DFT results

- TlAsP2O6 [P21]: GGA-PBEsol (remark: doubtful) electron band mass 4.44 mₑ
- MgV2O5 [Cmcm], external pressure of 9 GPa: GGA-PBEsol (remark: doubtful) electron band mass 1.32 mₑ
- CaMgPH [R-3m], (0001) in-plane biaxial strain of +1%: HSE06 hybrid DFT electron band mass 0.48 mₑ
- half-Heusler YNiSb, (001) in-plane biaxial strain of +0.8%: DFT-LDA (remark: doubtful: the gap is so narrow that the bands may be inverted) electron band mass 0.76 mₑ
- Ni2In-type BaF2: EV93 electron band mass 0.66 mₑ
- MgCdCoAs2O8 [P1]: r2SCAN meta-GGA electron band mass 0.40 mₑ
- C5RuSe5 [C2/c], external pressure of 8 GPa: r2SCAN+rVV10+SOC electron band mass 0.67 mₑ
- RaAg2SiS4 [I222], cell parameters taken from RaAg2SiSe4: GGA-PBEsol electron band mass 0.28 mₑ
- Rb2YBiS4 [P2/m]: mBJ electron band mass 0.51 mₑ
- BiNbO4 [Cmc21], -2% uniaxial strain along [010]: LAK electron band mass 0.86 mₑ
- Mg2HgZn2S5 [I-4m2], cell parameters taken from Mg2HgZn2Se5: r2SCAN-L electron band mass 0.21 mₑ
- tetragonal GeO2: WC electron band mass 0.23 mₑ